Computed values

compound & space group & system & method & remark & result \\
\hline
NaKSe & F-43m & - & DFT-r2SCAN & - & enthalpy of formation -1.22 eV/atom \\
ordered Hf0.75Zr0.25VSn & Amm2 & - & HSE03 & doubtful: the cells may differ in a second way, such as a distortion that only some of them made, so their differences needn't come from the stated change & near-Fermi-level density of states (DOS, window half-width ≈ 0.4 eV) 0.482 states/eV per atom \\
TiAuIn & P63/mmc & - & PET-OMat-S (machine-learned potential) & - & C44 30.41 GPa; νH 0.325; longitudinal wave velocity of the polycrystalline aggregate 3.858 km s⁻¹; transverse sound velocity vt of the polycrystalline aggregate 1.966 km s⁻¹; Debye temperature from elastic constants 246.2 K \\
In4BSb5 & Imm2 & +1% biaxial strain in the (001) plane & DFT-r2SCAN & - & lowest zone-center optical phonon frequency (negative if imaginary) 36.92 1/cm \\
BaAlGaSe4 & Ama2 & +3% strain along the [001] axis, no transverse cell relaxation & DFT-HSE06 & - & calculated energy gap 3.36 eV \\
K2NaBi & P63/mmc & - & r2SCAN-L & doubtful: the gap is so narrow that the bands may be inverted & direction-averaged hole mass mh (harmonic mean) 0.626 m₀ \\
ordered Hf1.5Ti0.5Ge & Fmm2 & - & DFT-HSE06 & - & lowest zone-center optical phonon frequency (negative if imaginary) 76.40 1/cm \\
CaPbTe2 & R-3m & - & rSCAN & - & electron effective mass 0.22 m₀ \\
SnMoS4 & Amm2 & - & rVV10 & - & enthalpy of formation -0.43 eV/atom \\
NiCrF6 & R-3 & constrained to the NiMoF6 lattice & DFT-HSE06 & - & lowest zone-center optical phonon frequency (negative if imaginary) 77.17 1/cm \\
Ta2Mn3Be & R-3m & - & MACE-MPA-0 (machine-learned potential) & - & G_Hill 56.87 GPa; Young's modulus E in the Hill approximation 155.3 GPa; C11 276.4 GPa; C12 175.1 GPa; C13 129.9 GPa; C33 304.9 GPa \\
RuCuZn & P4/nmm & constrained to the RuCuAl lattice & DFT-PBEsol & - & lowest zone-center optical phonon frequency (negative if imaginary) 114.6 1/cm \\
MgCdO2 & R3m & - & DFT-PBEsol & doubtful & static relative permittivity 8.7 \\
V2Pd & P4/nmm & at a pressure of 4 GPa & DFT-r2SCAN & without LO-TO splitting & highest Γ-point phonon frequency 342 1/cm \\
AgAlS2 & R-3m & -3.6% strain along the [1-100] axis, no transverse cell relaxation & DFT-r2SCAN & - & strain energy 10.54 meV/atom; uniaxial stress (tension positive) -4.872 GPa \\
Ca2Pd3Ga & R-3m & - & DFT (LDA) & - & enthalpy of formation -0.83 eV/atom \\
InCu2SiS4 & I-42m & constrained to the AuCu2SiS4 lattice & r2SCAN+D3(BJ) & - & near-Fermi-level density of states (DOS, window half-width ≈ 0.2 eV) 0.234 states/eV per atom \\
InGa5Bi6 & P3m1 & biaxial ε∥ = -3%, (0001) plane & DFT-PBEsol & - & lowest zone-center optical phonon frequency (negative if imaginary) 17.35 1/cm \\
Be2Ge2PBiAs2 & C2 & - & SCAN+rVV10 & - & V/N 20.6 Å³ per atom \\
Hf4W & I4/m & - & vdW-DF3-opt1 & - & near-Fermi-level density of states (DOS, window half-width ≈ 0.2 eV) 1.230 states/eV per atom \\
VSb2 & I4/mcm & biaxial ε∥ = -1%, (110) plane & DFT-PBEsol & without LO-TO splitting & highest Γ-point phonon frequency 255 1/cm \\
Mo3Co3Al2 & R32 & at a pressure of 12 GPa & DFT-r2SCAN & - & near-Fermi-level density of states (DOS, window half-width ≈ 0.2 eV) 0.804 states/eV per atom \\
FrRbCu2Te2 & C2/m & - & HSEsol & - & calculated energy gap 1.25 eV \\
In2NP & R3m & - & PET-OMAD-S (machine-learned potential) & - & V/N 20.2 Å³ per atom \\